Simulation summary

According to HSE06, Ag₂CdSiTe₄ [#82] has a calculated energy gap of 1.48 eV.
According to HSE06, Mg2CdWO6 [P-1] has a calculated energy gap of 4.15 eV.
At the r2SCANh level, ZnSn₂O₅ [#63] shows a formation energy per atom of -1.73 eV/atom.
At the r2SCAN level, LaZn2PN4 [I-42m] shows a formation energy per atom of -0.87 eV/atom.
At the the study of adsorption in HSE06+D4 (starting from r2SCAN's structures) level, CoNiSi₂(011) surface [#11] shows an energy of adsorption of hydrogen from D4-corrected HSE06 of -0.56 eV, an adsorption energy E_ads of CH₃ calculated using HSE06 with the D4 dispersion correction of -0.42 eV and a HSE06-D4 adsorption energy of H relative to that of CH₃ of -0.14 eV.
At the r2SCAN+rVV10 level, CaNi₃AgB [#191] shows a net magnetic moment μ of 0.00 μB per atom.
At the band alignment in G0W0 (on r2SCAN's bands) level, PbSn₄Te₅(10-110) surface [#166] shows an IP (G0W0) of 4.49 eV and a depth of the G0W0 conduction band minimum below the vacuum level at the most stable surface of 4.14 eV.
At the r2SCAN+rVV10 level, SiBr₂Cl₂ [#15] shows a shear modulus of 4 GPa and a tensile modulus of 11 GPa.
At the HSE06 level, In₁₁Sb₃O₂₄ [#1] shows a calculated Eg (direct) of 2.67 eV and a calculated band gap with SOC of 2.65 eV.
According to r2SCAN, Y₂₀Si₁₁Bi [#38] has a shear modulus of 55 GPa and a tensile modulus of 133 GPa.
According to r2SCAN+rVV10, TbBiTe₃ [#160] has a shear modulus of 20 GPa and a tensile modulus of 48 GPa.
According to r2SCAN+rVV10, Zn₄TeSe₃(010) surface [#25] has an E_vac − E_CBM (semilocal DFT) of 3.93 eV and an IE (semilocal DFT) of 5.48 eV.